Crystal	Space group	Functional	Vibrational free energy (50 K) [meV/atom]	Vibrational free energy (100 K) [meV/atom]	Vibrational free energy (200 K) [meV/atom]	Vibrational free energy (298 K) [meV/atom]	Vibrational free energy (600 K) [meV/atom]	Vibrational free energy (1000 K) [meV/atom]
strontium thiogallate	#66	DFT-r2SCAN	38	35	18	-9	-132	-355
MgO₄Sc₂	#227	DFT-r2SCAN	70	70	64	52	-22	-175
Ga₄O₉Sr₃	#2	DFT-r2SCAN	61	59	48	28	-68	-251
matlockite-type strontium fluorobromide	-	DFT-r2SCAN	29	24	3	-29	-171	-418
Ag₂Cr₃NiSe₈	#166	DFT-r2SCAN	29	25	5	-27	-165	-409
CdSe₈Zn₇	#216	DFT-r2SCAN	27	22	0.0	-33	-179	-431
BaSrSn	Pnma	DFT-r2SCAN	13	3	-33	-80	-271	-584
tetragonal AuCl₃Cs perovskite	-	r²SCAN+rVV10	21	13	-17	-58	-228	-514
Fe₅Si	#164	DFT-r2SCAN	44	42	31	10	-96	-294
AlSiS	R-3m	r²SCAN+rVV10	55	53	43	24	-71	-255
Hf₂MnSe₆Tl₂	#12	r²SCAN+rVV10	20	12	-17	-57	-226	-509
Br₂CdO₂Pb₂	#12	r²SCAN+rVV10	30	24	-1	-37	-188	-448
Al₃Pd₂Sm	#191	DFT-r2SCAN	34	30	12	-16	-146	-376
B₂MnO₄	#15	r²SCAN+U	110	109	105	96	40	-83
face-centered cubic palladium	-	DFT-r2SCAN	25	21	0.0	-33	-178	-430
LiN₄ReSr₂	#11	DFT-r2SCAN	66	63	52	33	-62	-243
MnO₆PdSr₂	#148	r²SCAN+U	56	55	44	25	-70	-254
Y2MgMnO6	P21/c	r²SCAN+U	69	68	61	48	-31	-190
YF3	Cmcm	DFT-r2SCAN	52	50	40	22	-74	-259
tin dioxide	#60	DFT-r2SCAN	72	71	63	48	-31	-191
agmantinite (Ag₂MnS₄Sn)	-	DFT-r2SCAN	31	25	2	-31	-176	-427
AgAuIn₂O₄	#187	DFT-r2SCAN	53	49	34	11	-99	-301
Bi₅O₁₂Y₃	#217	DFT-r2SCAN	53	50	37	15	-92	-289
B₂BiCaO₆	#148	DFT-r2SCAN	88	86	77	62	-19	-177
KNaZnO2	C2/c	DFT-r2SCAN	45	43	28	4	-108	-316
P₂S₆Sc	#146	r²SCAN+rVV10	47	44	30	6	-106	-313
BaErAgS3	C2/m	DFT-r2SCAN	27	21	-3	-38	-188	-446
Ag₂Cr₂S₆Sb	#12	DFT-r2SCAN	39	35	17	-10	-136	-360
fcc rhodium	-	DFT-r2SCAN	32	29	13	-15	-142	-370
iron arsenic sulfide	#14	DFT-r2SCAN	53	52	43	25	-67	-248
Na3TiCl6	P21/c	r²SCAN+U	28	23	1	-31	-175	-425
Ag₂In₂S₆Si	#9	DFT-r2SCAN	37	32	11	-20	-155	-393